Simulation summary

Formula & Case & Theory & Remark & Thermodynamic threshold energy at 0 K [eV] \\
\hline
electron-impact fragmentation of ZrHCl2 gas into the cation ZrHCl⁺ and the atomic anion Cl⁻ & - & CCSD(T)//ωB97X-D3(BJ) & not checked against measurements & 8.89 \\
gas-phase dissociative ionization e⁻ + SiMe2Cl → SiMe2⁺ + Cl + 2 e⁻ & - & PBE0-D3(BJ)//ωB97X-D3(BJ) & not checked against measurements & 11.54 \\
gas-phase dissociative electron attachment e⁻ + nPrCHO → CH2CHO⁻ + C2H5 & parent molecule: butanal & ωB97M-V//ωB97X-D3(BJ) & not checked against measurements & 1.68 \\
gas-phase ion-pair formation e⁻ + SeH(OiPr) → SeH⁻ + OiPr⁺ (rearranged) + e⁻ & - & r2SCAN-D4//ωB97X-D3(BJ) & not checked against measurements & 5.62 \\
H-atom loss on electron ionization of gaseous ZrH2Cl (products: ZrHCl⁺ + H + 2 e⁻) & - & PBE0-D3(BJ)//ωB97X-D3(BJ) & not checked against measurements; a structure keeps a stray imaginary mode & 10.05 \\
gas-phase dissociative ionization e⁻ + BMe(NEtMe) → BMe⁺ + NEtMe + 2 e⁻ & - & ωB97M-V//ωB97X-D3(BJ) & not checked against measurements & 12.78 \\
dissociative electron attachment to gas-phase MoSCl3 yielding S⁻ and MoCl3 & - & r2SCAN-D4//ωB97X-D3(BJ) & not checked against measurements & 2.20 \\
the gas-phase dissociative electron attachment e⁻ + Si(nBu)F2 → SiF2 + nBu⁻ & - & PBE0-D3(BJ)//ωB97X-D3(BJ) & not checked against measurements & 1.95 \\
F-atom loss on electron ionization of gaseous InF3(C2H4) (products: InF2(C2H4)⁺ + F + 2 e⁻) & - & ωB97M-V//ωB97X-D3(BJ) & not checked against measurements & 12.39 \\
gas-phase dissociative ionization e⁻ + RhCp(NMe3) → Rh(NMe3)⁺ + Cp + 2 e⁻ & - & ωB97M-V//ωB97X-D3(BJ) & not checked against measurements; a ground state's spin is unsure & 9.01 \\
gas-phase dissociative electron attachment e⁻ + Zr(OtBu)3 → Zr(OtBu)2 + OtBu⁻ & - & ωB97M-V//ωB97X-D3(BJ) & not checked against measurements; spin-contaminated & 3.46 \\
gas-phase ion-pair formation e⁻ + SnH2Et2 → SnH2Et⁻ + C2H5⁺ + e⁻ & - & B2GP-PLYP-D3(BJ)//ωB97X-D3(BJ) & not checked against measurements & 9.08 \\
formation of the CHF2⁺/CF2⁻ ion pair in electron collisions with free CHF2CF2 molecules & parent molecule: 1,1,2,2-tetrafluoroethyl radical & r2SCAN-D4//ωB97X-D3(BJ) & not checked against measurements & 10.86 \\
the gas-phase dissociative electron attachment e⁻ + Co(CO)2 → Co(CO)⁻ + CO & - & CCSD(T)//ωB97X-D3(BJ) & not checked against measurements & 0.97 \\
the gas-phase dissociative ionization e⁻ + SnCl(NH2)2 → SnCl(NH2) + NH2⁺ + 2 e⁻ & - & CCSD(T)//ωB97X-D3(BJ) & not checked against measurements & 12.28 \\
reaction CF3NO(g) + e⁻ → CF3⁺(g) + NO(g) + 2e⁻ & parent molecule: trifluoronitrosomethane & B2GP-PLYP-D3(BJ)//ωB97X-D3(BJ) & this method's mean absolute error is over its lab check's limit & 10.58 \\